Simulation summary

PBEsol predicts that TiCu3Ni2 (space group R3m) has a density of states within about 0.4 eV of the Fermi level of 0.658 states/eV per atom, a shear modulus (Hill average) of 76.54 GPa, a Young's modulus (Hill average) of 201.6 GPa, a highest zone-centre vibration of the computed cell of 433.3 cm⁻¹, an energy of mixing from TiCu5 and TiNi5 in the F-43m structure of 9.644 meV/atom and a Poisson's ratio (Hill average) of 0.317.
HSEsol gives Ti2Ta2Co (space group I4/mmm, tetragonal) a spin polarisation near the Fermi level of 10.29 % and a largest spin moment on one atom of 1.600 μB.
r²SCAN gives ordered Ca3Sn0.25Si0.75O (space group Im-3m, cubic) a density of 2.920 g/cm³, a mean distance to the nearest neighbour of 2.562 Å, a lattice constant a of 9.475 Å, a mean distance from Sn to its 12 nearest neighbours of 3.377 Å and a mean distance from Si to its 12 nearest neighbours of 3.341 Å.
r²SCAN predicts that the Ga4NP2As(010) surface (space group Cm, monoclinic) (5.6-Å-thick slab) has a mean distance to the nearest neighbour of 2.135 Å, a distance between the film's outermost nuclei of 4.384 Å and a shortest distance between two atoms of 1.860 Å.